Compound & Symmetry & Case & Functional & Result \\
\hline
ordered CdScIn$_{0.5}$Ga$_{0.5}$O$_{4}$ & #12 & (010) in-plane biaxial strain of -3% & DFT (PBE) & energy relative to the unstrained cell 18.09 meV/atom; mean in-plane stress, positive in tension -7.053 GPa \\
cesium aluminate & #227 & (001) in-plane biaxial strain of +2% & HSE06@PBE & calculated smallest direct gap 6.034 eV \\